Relaxed structures from a DFT study of SiH3N(CH3)2 adsorbed on Ni-terminated δ-Ni2Si(100) (axes b < a < c) precovered with 2.9 PF3 per nm²

They can include metastable forms and reference structures, such as a clean host or a free molecule. Learned potentials proposed many of the starting structures, and made any amorphous part.

A slab (F9Ni48P3Si24), relaxed in rev-vdW-DF2 with the first 32 atoms held:
84
Lattice="10.2355 0 0 -0.551 10.2207 0 0 0 27.5" pbc="T T F"
Ni 0.311 1.679 6
Ni 7.85 4.234 6
Ni 5.154 6.789 6
Ni 2.457 9.344 6
Ni 4.737 0.949 6.646
Ni 2.041 3.504 6.646
Ni 9.58 6.059 6.646
Ni 6.883 8.614 6.646
Si 9.008 0.055 6.872
Si 6.311 2.61 6.872
Si 3.615 5.165 6.872
Si 0.918 7.72 6.872
Si 2.542 1.332 7.232
Si -0.155 3.887 7.232
Si 7.384 6.443 7.232
Si 4.687 8.998 7.232
Ni 8.507 2.226 7.459
Ni 5.81 4.782 7.459
Ni 3.114 7.337 7.459
Ni 0.417 9.892 7.459
Ni 6.777 0.401 8.104
Ni 4.081 2.956 8.104
Ni 1.384 5.511 8.104
Ni 8.923 8.067 8.104
Ni 0.762 2.154 8.508
Ni 8.3 4.709 8.508
Ni 5.604 7.264 8.508
Ni 2.907 9.819 8.508
Ni 9.268 0.329 9.154
Ni 6.571 2.884 9.154
Ni 3.874 5.439 9.154
Ni 1.178 7.994 9.154
Si 5.002 1.233 9.321
Si 2.299 3.782 9.321
Si 9.839 6.335 9.341
Si 7.155 8.886 9.309
Si 8.743 2.479 9.719
Si 6.032 5.005 9.806
Si 3.349 7.587 9.786
Si 0.631 10.133 9.799
Ni 2.767 1.571 9.908
Ni 0.078 4.136 9.909
Ni 7.612 6.675 9.913
Ni 4.953 9.275 9.893
Ni 1.791 5.964 10.528
Ni 9.356 8.481 10.536
Ni 4.463 3.385 10.574
Ni 7.288 0.937 10.713
Ni 2.493 9.386 11.049
Ni 0.211 1.701 11.089
Ni 7.876 4.155 11.064
Ni 5.19 6.826 11.056
Ni 4.733 0.936 11.539
Ni 1.997 3.442 11.532
Ni 6.873 8.595 11.514
Ni 9.522 6.013 11.566
Si 8.935 0.005 12.241
Si 2.519 1.301 12.223
Si -0.185 3.851 12.204
Ni 5.778 4.744 12.227
Si 3.533 5.079 12.189
Si 7.351 6.412 12.242
Ni 3.068 7.296 12.226
Si 4.647 8.964 12.165
Ni 0.387 9.851 12.226
Si 6.243 2.522 12.268
Si 0.826 7.627 12.278
Ni 8.476 2.237 12.715
Ni 1.336 5.448 12.86
Ni 8.861 8.029 12.882
Ni 6.696 0.263 13.033
Ni 4.03 2.915 12.967
P 8.803 2.747 14.713
P 3.806 3.009 15.029
P 6.093 9.743 14.987
F 8.709 4.264 15.148
F 5.543 8.274 15.202
F -0.036 2.399 15.362
F 2.791 4.075 15.611
F 3.277 1.756 15.828
F 7.448 9.557 15.782
F 7.887 2.177 15.867
F 5.04 3.36 15.946
F 5.798 0.223 16.119
